Relaxed structures from a DFT study of S on C's site at the Si core of the Frank partial of vacancy type in SiC (P63mc)

They can include metastable forms and reference structures, such as a clean host or a free molecule. Learned potentials proposed many of the starting structures, and made any amorphous part.

The defect in the dipole's cell (C359SSi360, charge +2), relaxed in r2SCAN:
720
Lattice="15.9459 -19.0004 0.0069 16.0182 19.0004 0.1043 0 0 12.3107" pbc="T T T"
Si 19.472 -8.435 0.049
C 21.251 -8.999 0.052
C 14.197 -6.486 0.05
C 19.481 -6.547 0.072
Si 15.982 -5.928 0.069
Si 21.233 -5.87 0.075
C 16.032 -4.059 0.105
C 21.253 -4 0.095
C 10.711 -3.705 0.068
Si 17.794 -3.438 0.111
Si 12.551 -3.335 0.104
C 8.991 2.862 0.12
Si 21.239 4 0.147
C 10.689 5.599 0.117
Si 7.12 5.743 0.067
C 16.011 5.927 0.124
C 21.273 5.858 0.106
Si 12.458 6.365 0.12
Si 17.769 6.57 0.116
C 7.126 7.65 0.065
C 12.468 8.244 0.097
C 17.77 8.462 0.091
Si 10.658 8.665 0.087
Si 15.993 9.067 0.091
C 10.66 10.549 0.066
C 17.875 -1.565 0.151
C 12.694 -1.51 0.187
Si 10.983 -0.871 0.236
Si 16.133 -0.936 0.162
Si 21.351 -0.913 0.152
C 16.127 0.929 0.194
Si 14.39 1.548 0.208
Si 19.528 1.553 0.226
C 14.295 3.407 0.163
C 19.489 3.423 0.157
Si 10.736 3.74 0.155
Si 16.031 4.053 0.154
C 11.046 0.917 0.295
C 21.267 0.916 0.309
Si 9.227 1.023 0.398
Si 6.366 0.233 1.223
C 4.498 -0.355 1.346
C 7.999 -3.314 1.406
C 2.629 -2.901 1.444
Si 4.464 -2.304 1.418
Si 0.839 0.334 1.436
C 25.21 0.484 1.361
C 16.792 -16.746 1.47
C 18.621 -14.197 1.52
C 13.231 -14.032 1.499
Si 15.035 -13.477 1.515
Si 20.412 -13.516 1.548
C 15.041 -11.566 1.542
C 9.729 -11.089 1.517
Si 13.286 -10.813 1.536
C 7.944 -8.379 1.5
Si 11.514 -8.14 1.538
C 6.165 -5.669 1.476
Si 7.971 -5.219 1.462
Si 24.221 -1.112 1.543
C 6.352 2.285 1.48
Si 2.681 2.886 1.47
C 20.401 -11.589 1.574
Si 18.609 -10.993 1.563
C 18.598 -9.096 1.581
C 13.266 -8.926 1.554
C 23.922 -8.756 1.602
Si 16.83 -8.455 1.577
Si 22.115 -8.312 1.597
C 16.844 -6.567 1.604
C 22.116 -6.441 1.611
C 11.52 -6.261 1.556
Si 18.609 -5.938 1.614
Si 13.34 -5.829 1.592
Si 23.858 -5.722 1.603
C 18.647 -4.065 1.643
C 13.4 -3.981 1.639
C 23.842 -3.896 1.597
Si 20.393 -3.407 1.643
Si 9.819 -3.009 1.61
Si 25.49 -2.997 1.6
C 29.124 -2.983 1.589
C 30.919 -0.304 1.552
C 27.351 2.564 1.578
Si 29.194 3.049 1.59
Si 8.043 3.305 1.633
Si 23.864 3.817 1.579
C 8.03 5.215 1.619
C 23.928 5.657 1.588
Si 25.746 6.021 1.602
Si 9.778 6.089 1.647
Si 20.41 6.515 1.643
C 9.795 7.973 1.629
Si 7.98 8.364 1.607
C 15.125 8.416 1.635
C 20.417 8.396 1.621
Si 23.991 8.735 1.608
Si 13.33 8.924 1.633
Si 18.654 9.077 1.625
C 13.321 10.826 1.61
C 18.642 10.977 1.606
Si 11.509 11.267 1.607
Si 22.202 11.422 1.602
Si 16.86 11.624 1.605
C 11.494 13.185 1.594
C 16.841 13.552 1.584
Si 13.228 14.011 1.6
Si 18.643 14.171 1.576
Si 14.994 16.736 1.553
Si 15.183 -3.417 1.65
C 15.28 -1.554 1.699
C 20.492 -1.545 1.684
Si 13.552 -0.916 1.724
Si 18.728 -0.938 1.695
Si 27.042 0.679 1.697
Si 16.954 1.561 1.733
C 11.681 3.318 1.706
C 16.895 3.437 1.696
C 22.085 3.367 1.69
Si 13.411 3.985 1.697
Si 18.636 4.057 1.692
C 13.373 5.836 1.664
C 18.64 5.932 1.658
Si 15.126 6.529 1.659
C 9.952 -1.179 1.804
C 13.571 0.925 1.757
C 18.692 0.927 1.753
Si 11.831 1.504 1.809
Si 22.137 1.526 1.888
C 8.767 -0.068 2.047
C 7.285 -0.558 2.614
Si 7.184 -2.507 2.901
Si 3.583 0.309 2.92
Si 24.419 1.295 2.865
C 14.041 -16.682 3.006
Si 15.883 -16.086 3.017
C 15.914 -14.168 3.046
Si 12.38 -13.282 3.047
Si 8.847 -7.84 3.039
C 8.833 -5.944 3.018
Si 5.315 -4.944 3.007
C 5.346 -3 2.968
C 1.73 -0.324 2.961
C 3.591 2.239 3
Si 5.412 2.909 3.027
Si 17.717 -13.551 3.063
C 17.717 -11.635 3.093
C 12.383 -11.377 3.07
Si 15.944 -10.964 3.088
Si 21.264 -10.888 3.122
Si 10.635 -10.557 3.06
C 15.935 -9.072 3.109
C 21.251 -8.999 3.13
C 10.6 -8.671 3.07
Si 14.179 -8.362 3.101
Si 19.472 -8.436 3.127
Si 24.795 -8.054 3.142
C 14.197 -6.486 3.128
C 24.797 -6.178 3.138
Si 15.982 -5.928 3.146
Si 10.662 -5.567 3.095
Si 26.516 -5.294 3.138
C 10.711 -3.705 3.145
C 26.489 -3.353 3.128
Si 22.985 -3.323 3.138
Si 28.14 -2.362 3.11
C 23.157 -1.421 3.11
C 28.048 -0.246 3.053
Si 29.966 0.379 3.083
C 24.687 3.108 3.098
Si 26.521 3.369 3.136
C 5.384 4.87 3.08
C 26.596 5.268 3.139
Si 7.119 5.742 3.145
Si 23.067 6.343 3.139
C 7.126 7.649 3.143
C 23.075 8.213 3.145
C 10.66 10.55 3.146
C 21.303 10.852 3.143
C 15.977 10.974 3.148
Si 14.179 11.527 3.149
Si 19.539 11.588 3.142
C 14.154 13.472 3.135
C 19.528 13.509 3.12
Si 15.935 14.177 3.121
C 15.902 16.116 3.097
Si 17.737 16.749 3.086
C 19.48 -6.548 3.15
Si 21.233 -5.87 3.154
C 16.032 -4.059 3.183
C 21.252 -4.001 3.173
Si 17.794 -3.438 3.189
Si 12.551 -3.335 3.182
C 17.875 -1.565 3.229
Si 16.133 -0.936 3.24
Si 21.352 -0.915 3.229
C 8.991 2.862 3.198
C 14.295 3.407 3.241
C 19.489 3.423 3.235
Si 10.736 3.74 3.233
Si 21.238 4 3.226
Si 16.031 4.054 3.232
C 10.689 5.599 3.195
C 16.011 5.927 3.202
C 21.272 5.858 3.184
Si 12.458 6.365 3.198
Si 17.768 6.57 3.194
C 12.467 8.245 3.176
C 17.769 8.462 3.169
Si 10.658 8.667 3.167
Si 21.319 8.963 3.156
Si 15.993 9.069 3.17
C 12.694 -1.51 3.265
Si 10.983 -0.871 3.314
C 16.127 0.929 3.273
Si 14.39 1.548 3.287
Si 19.526 1.553 3.303
C 11.046 0.917 3.373
C 21.263 0.915 3.384
Si 9.227 1.023 3.476
Si 6.364 0.233 4.301
C 4.497 -0.356 4.424
C 25.254 0.465 4.423
C 16.783 -16.751 4.546
Si 7.971 -5.218 4.539
C 7.999 -3.314 4.484
C 2.627 -2.9 4.523
Si 4.462 -2.304 4.496
Si 0.796 0.329 4.504
Si 2.671 2.882 4.547
C 18.617 -14.2 4.597
C 13.231 -14.031 4.577
Si 15.033 -13.48 4.591
Si 20.409 -13.518 4.626
C 15.041 -11.567 4.62
C 9.728 -11.086 4.596
Si 18.608 -10.995 4.64
Si 13.286 -10.814 4.614
C 13.265 -8.926 4.632
C 7.944 -8.378 4.578
Si 11.514 -8.139 4.616
C 11.52 -6.26 4.634
C 6.165 -5.669 4.553
C 29.106 -2.935 4.642
Si 24.226 -1.107 4.619
C 30.887 -0.303 4.612
Si 27.175 0.549 4.586
C 6.352 2.284 4.558
C 27.359 2.535 4.643
Si 14.971 16.754 4.632
C 20.4 -11.59 4.652
C 18.598 -9.097 4.659
C 23.923 -8.753 4.679
Si 16.83 -8.455 4.655
Si 22.116 -8.311 4.674
C 16.844 -6.567 4.682
C 22.117 -6.44 4.688
Si 18.609 -5.938 4.692
Si 13.34 -5.829 4.669
Si 23.862 -5.719 4.679
C 18.647 -4.065 4.721
C 13.4 -3.981 4.716
C 23.844 -3.895 4.675
Si 15.183 -3.417 4.728
Si 20.393 -3.407 4.721
Si 9.819 -3.009 4.688
Si 25.492 -2.985 4.673
Si 29.185 3.042 4.657
Si 8.042 3.305 4.711
Si 23.863 3.819 4.657
C 8.029 5.214 4.697
C 23.927 5.66 4.667
C 13.373 5.836 4.741
C 18.639 5.933 4.736
Si 25.745 6.025 4.682
Si 9.777 6.089 4.725
Si 15.125 6.53 4.737
Si 20.409 6.516 4.721
C 9.795 7.974 4.707
Si 7.98 8.367 4.684
C 15.123 8.418 4.713
C 20.416 8.396 4.699
Si 23.991 8.736 4.685
Si 13.328 8.928 4.711
Si 18.654 9.078 4.703
C 13.318 10.83 4.688
C 18.641 10.978 4.684
Si 11.509 11.282 4.681
Si 22.202 11.422 4.679
Si 16.86 11.628 4.683
C 11.495 13.203 4.668
C 16.841 13.555 4.662
Si 13.214 14.071 4.662
Si 18.642 14.173 4.655
C 15.28 -1.554 4.777
C 20.492 -1.545 4.762
Si 13.552 -0.916 4.802
Si 18.729 -0.938 4.773
C 13.571 0.925 4.835
C 18.694 0.927 4.832
Si 16.955 1.561 4.812
C 11.682 3.318 4.784
C 16.895 3.437 4.774
C 22.084 3.367 4.767
Si 13.411 3.985 4.775
Si 18.636 4.058 4.769
C 9.952 -1.179 4.882
Si 11.831 1.504 4.886
Si 22.154 1.523 4.952
C 8.767 -0.069 5.124
C 7.285 -0.558 5.691
Si 24.463 1.285 5.899
C 5.346 -3.001 6.045
Si 7.184 -2.507 5.979
C 1.716 -0.323 6.031
Si 3.573 0.308 5.994
C 14.037 -16.687 6.081
Si 15.877 -16.09 6.09
C 15.912 -14.17 6.124
Si 17.715 -13.552 6.14
Si 12.378 -13.284 6.121
C 12.382 -11.377 6.148
Si 10.636 -10.555 6.137
C 10.6 -8.669 6.148
Si 8.847 -7.84 6.117
C 8.833 -5.943 6.096
Si 5.315 -4.944 6.085
C 28.058 -0.266 6.114
Si 29.961 0.364 6.149
C 3.587 2.238 6.076
Si 5.41 2.909 6.104
C 17.716 -11.636 6.171
Si 15.943 -10.965 6.164
Si 21.264 -10.888 6.199
C 15.935 -9.072 6.186
C 21.251 -8.999 6.207
Si 14.179 -8.361 6.179
Si 19.472 -8.436 6.204
Si 24.796 -8.051 6.218
C 14.196 -6.486 6.206
C 19.481 -6.548 6.227
C 24.799 -6.176 6.216
Si 15.982 -5.928 6.224
Si 21.233 -5.87 6.23
Si 10.662 -5.567 6.173
Si 26.517 -5.283 6.212
C 10.711 -3.705 6.223
Si 22.987 -3.322 6.213
C 26.493 -3.346 6.205
Si 28.151 -2.343 6.178
C 23.155 -1.423 6.187
C 24.688 3.102 6.169
Si 26.53 3.347 6.186
C 5.383 4.87 6.157
C 26.596 5.26 6.212
Si 7.119 5.743 6.222
Si 23.066 6.345 6.215
C 7.125 7.65 6.22
C 23.074 8.215 6.223
C 17.768 8.464 6.246
Si 10.658 8.67 6.243
Si 21.318 8.964 6.233
Si 15.991 9.072 6.247
C 10.661 10.554 6.221
C 21.303 10.853 6.221
C 15.974 10.979 6.225
Si 14.175 11.54 6.221
Si 19.539 11.588 6.219
C 14.146 13.49 6.201
C 19.529 13.509 6.197
Si 15.929 14.184 6.196
C 15.898 16.119 6.174
Si 17.729 16.751 6.162
C 16.032 -4.059 6.261
C 21.253 -4.002 6.25
Si 17.794 -3.438 6.266
Si 12.551 -3.335 6.259
C 17.876 -1.565 6.307
C 12.694 -1.511 6.343
Si 16.134 -0.936 6.317
Si 21.356 -0.915 6.306
C 8.991 2.862 6.275
C 14.295 3.407 6.319
C 19.489 3.423 6.312
Si 10.736 3.74 6.31
Si 21.238 4.001 6.3
Si 16.031 4.054 6.309
C 10.689 5.599 6.272
C 16.011 5.927 6.279
C 21.272 5.859 6.261
Si 12.457 6.366 6.275
Si 17.768 6.571 6.271
C 12.466 8.245 6.253
Si 10.983 -0.871 6.391
C 16.128 0.929 6.351
Si 14.391 1.548 6.365
Si 19.534 1.553 6.378
C 11.046 0.917 6.45
C 21.277 0.917 6.457
Si 9.227 1.023 6.554
Si 6.364 0.233 7.377
C 4.496 -0.356 7.498
C 25.246 0.467 7.487
C 16.783 -16.751 7.623
C 6.165 -5.669 7.631
Si 7.971 -5.219 7.617
C 7.999 -3.314 7.561
C 2.627 -2.901 7.598
Si 4.462 -2.304 7.572
Si 0.796 0.329 7.576
Si 27.17 0.55 7.595
C 6.352 2.284 7.634
Si 2.671 2.882 7.623
C 18.617 -14.2 7.675
C 13.23 -14.031 7.654
Si 15.033 -13.48 7.666
Si 20.409 -13.518 7.703
C 15.041 -11.567 7.697
C 20.4 -11.59 7.729
C 9.728 -11.085 7.672
Si 18.608 -10.995 7.717
Si 13.286 -10.814 7.69
C 18.598 -9.097 7.736
C 13.265 -8.926 7.71
Si 16.83 -8.455 7.732
C 7.944 -8.378 7.656
Si 11.514 -8.139 7.694
C 11.52 -6.26 7.712
Si 13.34 -5.829 7.747
Si 25.493 -2.985 7.744
C 29.106 -2.934 7.724
Si 24.226 -1.109 7.69
C 30.887 -0.303 7.693
C 27.357 2.535 7.711
Si 29.185 3.042 7.723
Si 23.862 3.821 7.724
C 23.927 5.661 7.74
C 11.495 13.203 7.744
C 16.841 13.555 7.737
Si 13.214 14.071 7.733
Si 18.642 14.173 7.73
Si 14.971 16.754 7.709
C 23.923 -8.753 7.756
Si 22.116 -8.311 7.751
C 16.844 -6.567 7.76
C 22.117 -6.441 7.766
Si 18.609 -5.938 7.769
Si 23.862 -5.72 7.754
C 18.647 -4.064 7.798
C 13.4 -3.981 7.794
C 23.844 -3.896 7.752
Si 15.183 -3.417 7.806
Si 20.394 -3.406 7.797
Si 9.819 -3.009 7.765
C 20.494 -1.544 7.839
Si 18.731 -0.938 7.85
Si 8.042 3.305 7.787
C 22.083 3.37 7.843
Si 18.637 4.057 7.846
C 8.029 5.214 7.774
C 13.373 5.836 7.819
C 18.64 5.933 7.813
Si 25.745 6.026 7.751
Si 9.777 6.089 7.802
Si 15.125 6.53 7.814
Si 20.41 6.515 7.798
C 9.795 7.974 7.783
Si 7.98 8.367 7.761
C 15.123 8.418 7.79
C 20.416 8.396 7.776
Si 23.99 8.737 7.763
Si 13.328 8.928 7.786
Si 18.654 9.078 7.78
C 13.318 10.83 7.761
C 18.641 10.978 7.761
Si 11.509 11.282 7.756
Si 22.202 11.422 7.757
Si 16.86 11.628 7.758
C 15.28 -1.554 7.854
Si 13.552 -0.916 7.88
C 13.571 0.925 7.913
C 18.7 0.927 7.908
Si 16.958 1.561 7.888
C 11.682 3.318 7.861
C 16.896 3.437 7.852
Si 13.412 3.985 7.853
C 9.952 -1.179 7.96
Si 11.831 1.504 7.964
Si 22.146 1.528 8.032
C 8.767 -0.068 8.202
C 7.284 -0.557 8.768
Si 24.43 1.302 8.939
C 5.346 -3.001 9.122
Si 7.184 -2.507 9.056
C 1.729 -0.324 9.1
Si 3.583 0.309 9.067
C 14.041 -16.683 9.156
Si 15.883 -16.086 9.164
C 15.913 -14.169 9.201
Si 17.717 -13.551 9.216
Si 12.381 -13.282 9.195
C 17.717 -11.635 9.249
C 12.383 -11.377 9.226
Si 15.944 -10.964 9.241
Si 10.635 -10.557 9.215
C 10.6 -8.67 9.226
Si 8.846 -7.84 9.195
C 8.833 -5.944 9.174
Si 5.315 -4.944 9.162
Si 28.139 -2.363 9.248
C 28.045 -0.246 9.175
Si 29.966 0.379 9.215
C 3.591 2.239 9.152
Si 5.412 2.909 9.181
C 24.686 3.109 9.239
Si 26.52 3.374 9.236
C 5.384 4.87 9.235
Si 17.736 16.748 9.237
Si 21.264 -10.888 9.276
C 15.935 -9.072 9.264
C 21.251 -8.999 9.284
Si 14.179 -8.361 9.256
Si 19.472 -8.436 9.281
Si 24.795 -8.054 9.295
C 14.197 -6.486 9.283
C 19.481 -6.548 9.305
C 24.798 -6.178 9.294
Si 15.982 -5.928 9.302
Si 21.233 -5.87 9.307
Si 10.662 -5.567 9.25
Si 26.516 -5.294 9.286
C 16.032 -4.059 9.338
C 21.253 -4.002 9.328
C 10.711 -3.705 9.301
Si 17.794 -3.438 9.344
C 26.489 -3.354 9.283
Si 12.551 -3.335 9.337
Si 22.986 -3.324 9.287
C 23.157 -1.426 9.263
C 26.596 5.27 9.285
C 10.689 5.599 9.349
Si 7.12 5.742 9.299
C 21.273 5.858 9.339
Si 23.067 6.343 9.292
Si 17.769 6.57 9.349
C 7.125 7.649 9.297
C 12.467 8.245 9.33
C 23.075 8.214 9.3
C 17.769 8.462 9.324
Si 10.658 8.666 9.319
Si 21.319 8.963 9.311
Si 15.993 9.069 9.324
C 10.66 10.55 9.296
C 21.303 10.852 9.298
C 15.977 10.974 9.301
Si 14.179 11.527 9.292
Si 19.539 11.588 9.296
C 14.154 13.472 9.266
C 19.528 13.509 9.274
Si 15.934 14.177 9.271
C 15.901 16.116 9.25
C 17.876 -1.565 9.384
C 12.694 -1.511 9.42
Si 16.134 -0.936 9.395
Si 21.356 -0.915 9.384
C 16.128 0.929 9.427
Si 14.391 1.548 9.441
C 8.991 2.862 9.353
C 14.295 3.407 9.396
C 19.49 3.423 9.39
Si 10.736 3.74 9.387
Si 21.239 4.001 9.379
Si 16.031 4.054 9.387
C 16.011 5.927 9.357
Si 12.458 6.365 9.352
Si 10.983 -0.871 9.469
C 11.046 0.917 9.528
C 21.28 0.917 9.54
Si 19.535 1.553 9.458
Si 9.227 1.023 9.631
Si 6.366 0.233 10.455
C 25.192 0.491 10.545
Si 27.043 0.688 10.478
C 7.999 -3.314 10.639
Si 4.464 -2.304 10.65
C 4.498 -0.355 10.576
Si 0.838 0.333 10.643
C 16.791 -16.747 10.699
C 13.231 -14.033 10.732
Si 15.035 -13.477 10.742
C 7.944 -8.379 10.734
C 6.165 -5.669 10.709
Si 7.971 -5.219 10.695
C 2.629 -2.901 10.675
C 6.352 2.285 10.712
Si 2.681 2.886 10.699
C 18.62 -14.197 10.752
Si 20.412 -13.516 10.78
C 15.041 -11.567 10.775
C 20.401 -11.589 10.807
C 9.729 -11.088 10.75
Si 18.609 -10.993 10.794
Si 13.286 -10.813 10.769
C 18.598 -9.096 10.814
C 13.266 -8.926 10.788
C 23.922 -8.756 10.832
Si 16.83 -8.455 10.81
Si 22.116 -8.312 10.828
Si 11.514 -8.14 10.771
C 16.845 -6.567 10.837
C 22.116 -6.441 10.843
C 11.52 -6.261 10.789
Si 18.609 -5.938 10.847
Si 13.34 -5.829 10.825
Si 23.859 -5.722 10.831
C 23.843 -3.895 10.831
Si 9.819 -3.009 10.843
Si 25.492 -2.996 10.818
C 29.121 -2.979 10.782
Si 24.218 -1.112 10.766
C 30.918 -0.304 10.755
C 27.351 2.56 10.774
Si 29.194 3.047 10.79
Si 23.864 3.818 10.804
C 23.928 5.658 10.819
Si 25.746 6.022 10.832
Si 7.98 8.364 10.838
Si 23.991 8.735 10.841
C 13.321 10.826 10.839
C 18.642 10.977 10.839
Si 11.509 11.267 10.831
Si 22.202 11.422 10.835
Si 16.86 11.624 10.836
C 11.494 13.185 10.818
C 16.841 13.552 10.815
Si 13.228 14.01 10.797
Si 18.643 14.171 10.808
Si 14.992 16.736 10.789
C 18.647 -4.064 10.876
C 13.4 -3.981 10.872
Si 15.183 -3.417 10.883
Si 20.394 -3.406 10.875
C 15.28 -1.554 10.931
C 20.493 -1.544 10.917
Si 18.729 -0.938 10.927
Si 8.043 3.305 10.865
C 11.681 3.318 10.939
C 16.895 3.437 10.929
C 22.086 3.367 10.923
Si 13.411 3.985 10.93
Si 18.637 4.057 10.924
C 8.03 5.215 10.851
C 13.373 5.836 10.896
C 18.64 5.932 10.891
Si 9.778 6.089 10.88
Si 15.126 6.529 10.892
Si 20.41 6.515 10.876
C 9.795 7.973 10.861
C 15.125 8.416 10.868
C 20.417 8.396 10.854
Si 13.33 8.924 10.864
Si 18.655 9.077 10.858
C 9.952 -1.179 11.037
Si 13.552 -0.916 10.957
C 13.571 0.925 10.99
C 18.697 0.927 10.986
Si 11.831 1.504 11.041
Si 16.957 1.561 10.965
Si 22.145 1.526 11.124
C 8.767 -0.068 11.279
C 7.285 -0.557 11.846
Si 7.184 -2.507 12.134
Si 3.586 0.31 12.148
Si 24.437 1.3 12.062
C 14.058 -16.664 12.236
Si 15.913 -16.063 12.246
Si 5.315 -4.944 12.24
C 5.347 -3 12.2
C 1.729 -0.323 12.186
C 3.592 2.24 12.232
C 15.919 -14.159 12.279
Si 17.724 -13.545 12.295
Si 12.38 -13.284 12.276
C 17.718 -11.633 12.326
C 12.383 -11.379 12.303
Si 15.944 -10.964 12.32
Si 10.636 -10.557 12.293
C 15.935 -9.072 12.342
C 10.6 -8.671 12.303
Si 14.179 -8.361 12.334
Si 8.846 -7.841 12.273
C 8.833 -5.944 12.251
Si 10.662 -5.567 12.328
Si 28.181 -2.713 12.343
C 23.158 -1.414 12.342
S 28.015 -0.303 12.263
Si 30.232 0.455 12.31
Si 5.414 2.91 12.259
C 24.687 3.107 12.324
Si 26.516 3.357 12.342
C 5.385 4.871 12.313
C 15.907 16.111 12.329
Si 17.742 16.748 12.317
Si 21.265 -10.887 12.355
Si 24.791 -8.064 12.374
C 24.789 -6.191 12.372
Si 26.503 -5.346 12.368
C 26.472 -3.417 12.362
Si 22.985 -3.32 12.369
C 26.598 5.259 12.367
Si 23.068 6.342 12.371
C 23.075 8.213 12.378
Si 21.319 8.963 12.389
C 21.304 10.852 12.376
C 15.978 10.973 12.38
Si 14.179 11.522 12.376
Si 19.539 11.587 12.374
C 14.15 13.47 12.357
C 19.528 13.509 12.352
Si 15.936 14.171 12.351
